SnSc4AsTe2 (No. 10) was studied in r2SCAN, where its ωp equals 3.23 eV, its rms electron group velocity at EF equals 5.39 ×10⁵ m/s, its resistivity–mean free path product (ρλ) equals 25.8 ×10⁻¹⁶ Ω m², its minimum plasma frequency equals 2.94 eV, its maximum plasma energy ħω_p equals 3.43 eV and its best-axis ρλ equals 23.1 ×10⁻¹⁶ Ω m².
Within r²SCAN+U+rVV10 shifted to the HSE06 gap, potassium lead cobalt bromide (KPbCoBr5) (No. 15) is found to have a refractive index n for 589 nm light polarised nearly normal to the b–c plane of 1.93, an index of refraction for b-polarized light (589 nm) of 1.96 and a n (λ = 589 nm, E at 6° to c) of 1.97.
intermetallic ScHfCo2 (No. 123) was studied in r2SCAN, where its magnetic moment on the scandium atom equals -0.30 μB, its magnetic moment on the hafnium atom equals -0.25 μB and its magnetic moment on the cobalt atom equals 1.23 μB.
Pt3Ag (Cmmm) was studied in r2SCAN, where its E_f equals 0.0 eV per atom.
C20H20Cu5N6O14 (P-1) was studied in r²SCAN+rVV10 shifted to the HSE06 gap, where its RI (long-wavelength limit) equals 1.75, its optical dielectric constant equals 3.06, its real refractive index (589 nm) equals 1.78, its Δn(λ → ∞) equals 0.296, its birefringence at 589 nm equals 0.326 and its Abbe value equals 29.
iron tantalum sulfide (FeTa2S6) (No. 12) was studied in r²SCAN+rVV10, where its E_f equals -0.9 eV per atom.
Within r2SCAN, Y3Zr3IrTe2 (P-62m) is found to have a ρλ product along the least favorable axis of 56.1 ×10⁻¹⁶ Ω m².
Within r²SCAN+U shifted to the HSE06 gap, SrFe3P3O12 (No. 74) is found to have a computed optical absorption onset relative to Eg of 0.93 eV, an energy at which direct absorption first reaches 10 per micrometre of 2.79 eV, an optical absorption coefficient for vertical transitions at a wavelength of 589 nm of 0.00 per μm and an ideal PCE at 0.5 μm absorber thickness (direct transitions only) of 10.2 %.
Within r2SCAN, SrLa2S2F4 (I4/mmm) is found to have a K0 of 92 GPa.
Within r2SCAN, Ho4Si2O7S3 (No. 141) is found to have an average net Bader charge per Ho atom of 2.15 e, an average net Bader charge per Si atom of 3.32 e, an average net Bader charge per O atom of -1.61 e and an average net Bader charge per S atom of -1.33 e.
Within r2SCAN, Mg6Pd5Cu (Immm) is found to have a stiffness matrix element C11 of 166 GPa, a stiffness matrix element C12 of 89.6 GPa, a stiffness matrix element C13 of 40.2 GPa, a stiffness matrix element C22 of 114 GPa, a stiffness matrix element C23 of 89.5 GPa and a stiffness matrix element C33 of 166 GPa.
lutetium manganese oxide (LuMn2O5) (No. 55) was studied in r²SCAN+U shifted to the HSE06 gap, where its energy at which direct absorption first reaches 1 per micrometre equals 3.40 eV, its computed optical absorption onset relative to Eg equals 0.35 eV, its energy at which direct absorption first reaches 10 per micrometre equals 3.72 eV, its optical absorption coefficient for vertical transitions at a wavelength of 589 nm equals 0.00 per μm and its ideal PCE at 0.5 μm absorber thickness (direct transitions only) equals 2.1 %.
cobalt titanium sulfide (CoTi2S4) (No. 12) was studied in HSE06, where its computed Eg equals 0.1 eV.
Within r2SCAN, CaY2Au4Zn (R-3m) is found to have a N(EF) of 0.48 per eV per atom.
Within r2SCAN, TiHfCSb (No. 186) is found to have a distance between the nearest titanium and carbon atoms of 2.21 Å, a distance between the nearest hafnium and carbon atoms of 2.27 Å and a distance between the nearest titanium and antimony atoms of 2.87 Å.
K2Mn(SO4)2·4H2O (No. 2) was studied in r²SCAN+U, where its distance between the nearest hydrogen and oxygen atoms equals 0.98 Å, its distance between the nearest sulfur and oxygen atoms equals 1.46 Å, its distance between the nearest manganese and oxygen atoms equals 2.13 Å and its distance between the nearest potassium and oxygen atoms equals 2.72 Å.